| compound | symmetry | functional | enthalpy of formation [eV atom⁻¹] | observed |
|---|---|---|---|---|
| RbUTaO6 | Imma | DFT-r2SCAN | -3.06 | - |
| Cl8 Ga2 In1 U1 | P2/m | r²SCAN+rVV10 | -1.39 | - |
| Bi3 Sb1 Sr6 | P21/c | r²SCAN+rVV10 | -1.06 | - |
| La6 Pd2 Sn1 | Immm | DFT-r2SCAN | -0.58 | - |
| F1 Nb5 O12 | Pmma | DFT-r2SCAN | -2.91 | - |
| Co2 Fe1 Mn3 O24 P6 | P1 | r²SCAN+U | -2.16 | - |
| Cu1 I4 In1 | I-4 | r²SCAN+rVV10 | -0.47 | - |
| HfNi4Rh | F-43m | DFT-r2SCAN | -0.40 | - |
| Ge1 O4 Pt1 | P2/m | DFT-r2SCAN | -1.18 | - |
| Hf1 Ru2 Y1 | P4/mmm | DFT-r2SCAN | -0.60 | - |
| Ag3 Br2 Cl6 U1 | C2/m | r²SCAN+U | -1.16 | - |
| Ba2SrNpO6 | P21/c | r²SCAN+U | -3.25 | Ba2SrNpO6 (phase not stated): formation enthalpy = -3122.5 kJ/mol (298.15 K) |
| Au2 Sc2 Zn1 | P4/mbm | DFT-r2SCAN | -0.67 | - |
| Cr3 Ir3 Rh2 | Immm | DFT-r2SCAN | -0.20 | - |
| K2MoOCl5 | Pnma | r²SCAN+U+rVV10 | -1.76 | - |
| Nb7 V1 | I4/mmm | DFT-r2SCAN | 0.02 | - |